Crystal & Symmetry & Case & Functional & Remark & Result \\
\hline
orthorhombic Cr₂CuRuNi₂Ga₂ & C222, no. 21 & - & PBEsol+DMFT & not the ground state & largest lasting moment of a d shell in the paramagnet 2.626 μB; largest instantaneous moment of a d shell 3.113 μB \\
tetragonal Co₄Al₃Ge & P4/mmm, no. 123 & biaxial ε∥ = -2%, (001) plane & PBEsol+DMFT & - & largest lasting moment of a d shell in the paramagnet 0.284 μB; largest instantaneous moment of a d shell 1.340 μB; mass enhancement of the quasiparticles 1.512 \\